* 2H-MoSe2 (P63/mmc), Bi substituting for Mo, 1 in 8: DFT (PBE) (remark: doubtful: it includes the strain energy of another functional's geometry) energy of substitution 5.06 eV
* NiCo3Si8 (I4/mmm, tetragonal), substitutional copper impurity at the nickel site, 1-in-4 replacement: AM05 (remark: doubtful: it includes the strain energy of another functional's geometry) energy of substitution 1.57 eV
* zinc silicon nitride (R3m, rhombohedral), substitutional sulfur impurity at the nitrogen site (next to 1 Si), 1-in-14 replacement: DFT-LDA energy of substitution 2.47 eV
* ordered Si0.125Ge0.875 (Amm2, orthorhombic), substitutional aluminum impurity at the germanium site (site 4 of 5), 1-in-28 replacement: rSCAN (remark: doubtful: it includes the strain energy of another functional's geometry) energy of substitution 0.16 eV
* cubic perovskite rubidium trifluorocadmate, substitutional strontium impurity at the rubidium site, 1-in-8 replacement: r2SCAN meta-GGA (remark: doubtful) energy of substitution -0.48 eV
* silicon(IV) oxide (P1, triclinic), substitutional arsenic impurity at the oxygen site (site 3 of 8), 1-in-16 replacement: MACE-MPA-0 (machine-learned potential) energy of substitution 6.35 eV
* ZrTiN2 (R-3m), Nb substituting for Ti, 1 in 7: DFT (PBEsol) energy of substitution 1.19 eV
* L21 InCu2Sc, substitutional aluminum impurity at the indium site, 1-in-8 replacement: PET-MAD-S 1.6 (machine-learned potential) energy of substitution -0.37 eV
* sodium metaniobate (R3c, rhombohedral), substitutional cadmium impurity at the sodium site, 1-in-8 replacement: PET-MAD-S 1.6 (machine-learned potential) energy of substitution 2.28 eV
* MoTaS2Se2 (P-6m2, hexagonal), substitutional arsenic impurity at the sulfur site, 1-in-8 replacement: DFT-LDA (remark: doubtful: it includes the strain energy of another functional's geometry) energy of substitution 2.38 eV
* ordered In0.5Ga0.5P (Pmn21, orthorhombic), substitutional silicon impurity at the gallium site, doped at 1 in 8, biaxially strained by -2.25% in the (001) plane: PBE+D3(BJ) (remark: doubtful: it includes the strain energy of another functional's geometry) energy of substitution 1.43 eV
* Mo3WSeTe7 (P3m1, trigonal), substitutional phosphorus impurity at the tellurium site (site 5 of 7), 1-in-28 replacement: SevenNet-0 (machine-learned potential) (remark: doubtful: it includes the strain energy of another functional's geometry) energy of substitution -0.10 eV
* InGa2Al3P6 (Cm), Sn substituting for Ga (site 2 of 2), 1 in 6: DFT-LDA (remark: doubtful: it includes the strain energy of another functional's geometry) energy of substitution 1.57 eV
* copper indium disulfide (P63/mmc, hexagonal), substitutional nickel impurity at the copper site, 1-in-8 replacement: MACE-MPA-0+D3(BJ) (machine-learned potential) energy of substitution 0.65 eV
* GaIn5PAs5 (P3m1, trigonal), substitutional sulfur impurity at the arsenic site (site 2 of 5), 1-in-15 replacement: AM05 (remark: doubtful: it includes the strain energy of another functional's geometry) energy of substitution -0.17 eV
* GeBi2Sb2Te7 (P3m1, trigonal), substitutional tin impurity at the antimony site (site 2 of 2), 1-in-6 replacement: PET-OMat-S (machine-learned potential) (remark: doubtful: it includes the strain energy of another functional's geometry) energy of substitution -0.42 eV